Computed values

Compound  System  Theory  Remark  Result
free-standing ZrO2 slab (parent phase: tetragonal P42/nmc, orientation: (101), cation layers: 5)  planes indexed using lattice constants 3.6, 3.6, 5.2 Å, after adsorption of 5 H2O on each face of the 45 Å² cell  r2SCAN+rVV10  not checked against measurements; some molecules are loosely bound and turn easily; sensitive to the arrangement of H  magnitude of the difference between its faces' vacuum levels 1.21 eV; change in ionisation energy from the bare film (from the bulk band edge, mean of both faces) -1.60 eV
isolated slab with 6 metal-atom layers built from bulk ferroelectric Pca21 HfO2 in the (010) orientation  polar axis along c, 2 HCl adsorbed on each surface per 26 Å² cell  r2SCAN on r2SCAN+rVV10 geometries  not checked against measurements; sensitive to the arrangement of H  magnitude of the difference between its faces' vacuum levels 0.00 eV
unsupported (-101) nanosheet comprising 8 cationic layers of m-Hf0.5Zr0.5O2 (P21/c)  hafnium and zirconium occupying alternate planes, 4 H2O added to each face of the 35 Å² cell  r2SCAN+rVV10  not checked against measurements; some molecules are loosely bound and turn easily; sensitive to the arrangement of H  magnitude of the difference between its faces' vacuum levels 0.00 eV; change in ionisation energy from the bare film (from the bulk band edge, mean of both faces) 0.25 eV
unsupported 10-cation-layer slab model of the rutile (P42/mnm) TiO2 (001) surface  2×2 surface unit cell, area 84 Å², H2O adsorbed on both sides, 8 on each  r2SCAN on r2SCAN+rVV10 geometries  not checked against measurements; sensitive to the arrangement of H  magnitude of the difference between its faces' vacuum levels 0.02 eV